Simulation summary

Formula  System  Method  Remark  ΔE_ads for the molecularly adsorbed state (negative = stable) [eV]
amorphous SiO2 film surface with an areal OH density of 4.1/nm²  bis(cyclopentadienyl)dimethylhafnium adsorbed on a full inhibitor layer of bis(dimethylamino)dimethylsilane (bound by SiMe2(NMe2)2 + H* → SiC4H12N* + C2H7N; 2.1 per nm²), less one molecule per cell,, cell footprint 1.45 nm²  r2SCAN+rVV10  not checked against measurements; one patch of a glass that a learned potential made; the reference layer relaxed to a lower form; the slab has a lower form  -0.82